Simulation summary

heavily doped β-Ga2O3 (C2/m) in which Nb occupies 2.5% of the Ga positions (N_Nb = 9.5×10²⁰ cm⁻³), periodic array of neutral dopants, site beside 6 O, at the undoped r2SCAN lattice, site symmetry m, no spin-orbit coupling by r²SCAN (remark: not checked against measurements; dopant states pin the Fermi level, so the carrier count is an estimate) -> mean energy of the third-lowest majority-spin Nb d level in the conduction band (above the valence band edge) 4.14 eV, bottom of the third-lowest majority-spin Nb d level in the conduction band (above the valence band edge) 4.14 eV, top of the third-lowest majority-spin Nb d level in the conduction band (above the valence band edge) 4.15 eV, filling of the third-lowest majority-spin Nb d level in the conduction band 0.0 %, share on Nb of the third-lowest majority-spin Nb d level in the conduction band 78 %
InGaZnO4 in the R3m structure with 25% Nb occupancy of the Ga positions (dopant density 3.1×10²¹ cm⁻³), crystal with Ga and Zn in separate layers, periodic array of neutral dopants, at the undoped r2SCAN lattice, site symmetry m, no spin-orbit coupling by LAK on r2SCAN geometries (remark: not checked against measurements; another form is close in energy, and other methods may prefer it; dopant states pin the Fermi level, so the carrier count is an estimate) -> mean energy of the third-lowest majority-spin Nb d level in the conduction band (above the valence band edge) 4.31 eV, bottom of the third-lowest majority-spin Nb d level in the conduction band (above the valence band edge) 3.91 eV, top of the third-lowest majority-spin Nb d level in the conduction band (above the valence band edge) 4.90 eV, filling of the third-lowest majority-spin Nb d level in the conduction band 0.0 %, share on Nb of the third-lowest majority-spin Nb d level in the conduction band 63 %